DFT results

* GeSi5 (P3m1), (11-20) surface, 5.9 Å film, hydrogen-capped: r2SCAN+rVV10 computed electronic band gap 1.70 eV
* Mo2W5 (100) (Fmmm), film thickness 7.9 Å: r2SCAN electronic DOS in a window of about ±0.2 eV centered on the Fermi energy 0.905 states/eV per atom
* ZnMgO2 (Pmmn): MACE-MPA-0 (machine-learned potential) ΔH_f -2.14 eV/atom
* VTi2HfO8 (P-1): PBEsol Hf–neighbour distance averaged over the 6 closest atoms 2.060 Å